At the PBEsol+U+SOC level, Ru substituting for V in paramontroseite VO2 (space group Pnma) (25% Ru) shows a near-Fermi-level density of states (DOS, window half-width ≈ 0.4 eV) of 0.387 states/eV per atom, a net μ_spin per cell of 2.956 μB, a largest local spin magnetic moment μ_spin of 1.162 μB and a maximum absolute local orbital moment of 0.051 μB.
At the HSE03 level, the (100) surface of Ga2Al3P5 (space group C2) (8.6 Å film) shows an ionisation energy of 5.5 eV.
At the HSE06 level, a Hf-for-Zr substitution (Hf_Zr) (site 3 of 3) in ZrNbCN (space group P3m1, trigonal) (8.33% Hf) shows a near-Fermi-level density of states (DOS, window half-width ≈ 0.4 eV) of 0.191 states/eV per atom.
According to r2SCAN, the (10-11) surface of Au3Al2 (space group R-3m) (10.5 Å film) has a near-Fermi-level density of states (DOS, window half-width ≈ 0.2 eV) of 0.354 states/eV per atom.
According to mBEEF, a (112̄0)-oriented surface of CaCuAs (space group P6̄m2, hexagonal) (8.1 Å film) has an ionisation energy of 3.7 eV.
According to SCAN, a neutral Pd self-interstitial (Pdᵢ) in NaLuPd₆O₈ (space group Pm3̄, cubic) (32-atom cell, from the pure elements) (remark: doubtful: it includes the strain energy of another functional's geometry) has a defect formation enthalpy ΔHf of 4.2 eV.
According to PBEsol, a (100)-oriented surface of RuIr₄ (space group I4/m, tetragonal) (12.1 Å film) has a near-Fermi-level density of states (DOS, window half-width ≈ 0.2 eV) of 1.138 states/eV per atom.
According to LDA, SrOs₂O₆ (space group P3̄1m, trigonal) (remark: doubtful: it includes the strain energy of another functional's geometry) has a heat of formation of -1.8 eV/atom.
At the r2SCAN+SOC level, a (110)-oriented surface of Ca₅Au₄Ge (space group P4/mmm, tetragonal) (10.0 Å film) (remark: doubtful: it includes the strain energy of another functional's geometry) shows a surface energy of 0.7 J m⁻².
At the optB88-vdW level, magnesium orthogermanate (space group R3̄, rhombohedral) shows a calculated energy gap of 3.5 eV. In experiments on Mg2GeO4 (spinel, Fd-3m), the optical gap is 5.1 eV (film, spectroscopic ellipsometry).
According to r2SCAN, Co₃Pd₃Ni (space group R3m, rhombohedral) has a magnetic moment per atom of 1.1 Bohr magnetons per atom.
According to BEEF-vdW, a Sc-for-Co substitution (Sc_Co) in D019 MoCo₃ (1 in 18) has a near-Fermi-level density of states (DOS, window half-width ≈ 0.4 eV) of 0.996 states/eV per atom, a spin polarization P close to the Fermi level of -0.63 %, a net μ_spin per cell of 3.246 μB and a largest local spin magnetic moment μ_spin of 0.419 μB.
At the LDA level, a P-for-N substitution (P_N) (3-fold site) in ditungsten trinitride (space group P6₃/mmc, hexagonal) (1 in 24) shows a near-Fermi-level density of states (DOS, window half-width ≈ 0.4 eV) of 0.374 states/eV per atom.
According to PET-OMat-S (machine-learned potential), a neutral W monovacancy (V_W) (next to 3 Mo, 2 Nb and 3 W) in NbW₄Mo (space group P3m1, trigonal) (36-atom cell, from the pure elements) has a defect formation enthalpy ΔHf of 3.3 eV.
At the HSE06 level, a (100) film of TiPt3 (about 8 Å thick, with Ni for the outermost Pt) shows a calculated energy gap of 0.0 eV.
According to PBEsol, a (100) surface slab of BaZnAl₃ (about 13 Å thick, with Ga for the outermost Zn) has an electron work function of 3.5 eV.
At the evGW0@r2SCAN level, Na substituting for Ge (site 1 of 3) in CaGe2O5 (space group P-1) (1 in 8) shows a calculated max. energy gap near EF of 3.317 eV and a calculated energy separation between the highest filled and lowest empty states of 3.317 eV.
At the LDA level, a neutral Ti monovacancy (V_Ti) (5-fold site) in Zr₅Ti₅Ge₆ (space group Amm2, orthorhombic) (32-atom cell) shows a near-Fermi-level density of states (DOS, window half-width ≈ 0.4 eV) of 0.668 states/eV per atom.
According to r2SCAN, La2CoAg (space group P21/m) has an a of 5.837 angstrom, a lattice constant b of 4.589 angstrom, a lattice parameter c of 8.077 angstrom, a density ρ of 7.257 g/cm3, a nearest-neighbor distance averaged over all atoms of 2.701 angstrom and a conventional-cell β of 109.9 deg.
At the r2SCAN+D3(BJ) level, a 2D sheet of Hf₃ZrSe₆Te₂ (space group Cm, monoclinic) (2 layers) shows an ionisation energy of 5.2 eV.
According to HSE06, a N-for-O substitution (N_O) in Sc₉In₃O₂ (space group P3̄m1, trigonal) (1 in 4) has a substitution energy of 1.5 eV.
According to PET-MAD-S 1.6 (machine-learned potential), Mg₄CuZn (space group I422, tetragonal) has a shear modulus (VRH average) of 25.16 GPa, an E_VRH of 65.11 GPa, an elastic constant C11 of 69.69 GPa, an elastic constant C12 of 52.27 GPa, an elastic constant C13 of 34.27 GPa and an elastic constant C33 of 93.23 GPa.
According to r2SCAN, a neutral V-on-Ti antisite in Ti2VC (space group P63/mmc) (32-atom cell) has a mean radial displacement of the defect's first coordination shell (positive outward) of -0.040 angstrom.
According to r2SCAN, a Pd-for-Cu substitution (Pd_Cu) in YCuOSe (space group P4/nmm, tetragonal) (1 in 8) has an a of 3.876 angstrom, a lattice parameter c of 8.774 angstrom, a ⟨dNN⟩ (dopant site, 8-fold coordination) of 2.670 angstrom and a relative change in volume per atom of 0.639 %.
According to rev-vdW-DF2, Sc₅MoN₆ (space group C2/m, monoclinic) (remark: doubtful: it includes the strain energy of another functional's geometry) has a heat of formation of -1.9 eV/atom.
According to PBEsol, neutral antisite Pt on the Au sublattice (Pt_Au) in RhPt₆Au (space group P4/mmm, tetragonal) (32-atom cell) has a near-Fermi-level density of states (DOS, window half-width ≈ 0.4 eV) of 1.495 states/eV per atom.
According to HSEsol, a (001)-oriented surface of Mo₂IrNiGe₂ (space group P4̄m2, tetragonal) (12.6 Å film) has an electron work function of 4.2 eV.
According to HISS+SOC, a (100)-oriented surface of MgAuZn₂ (space group I4/mmm, tetragonal) (8.1 Å film) (remark: doubtful) has a near-Fermi-level density of states (DOS, window half-width ≈ 0.2 eV) of 0.258 states/eV per atom.
At the optB86b-vdW level, a neutral Sb monovacancy (V_Sb) (next to 1 Al and 3 In) in In₃AlSb₄ (space group C2, monoclinic) (48-atom cell, from the pure elements) (remark: doubtful: it includes the strain energy of another functional's geometry) shows a defect formation enthalpy ΔHf of 2.0 eV.
According to HSE06, a Ni-for-Cu substitution (Ni_Cu) in LaCuO₃ (space group R3̄c, rhombohedral) (1 in 8) (remark: doubtful: the cells may differ in a second way, such as a distortion that only some of them made, so their differences needn't come from the stated change) has a near-Fermi-level density of states (DOS, window half-width ≈ 0.4 eV) of 0.110 states/eV per atom.
According to r2SCAN+SOC, Ta₃W₂C₅ (space group Immm, orthorhombic) (remark: doubtful: it includes the strain energy of another functional's geometry) has a heat of formation of -0.3 eV/atom.
According to EV93, Mn₃Fe₂Pd₂Ni₃ (space group P4mm, tetragonal) has a near-Fermi-level density of states (DOS, window half-width ≈ 0.4 eV) of 0.683 states/eV per atom, a spin polarization P close to the Fermi level of -44.51 % and a largest local spin magnetic moment μ_spin of 3.629 μB.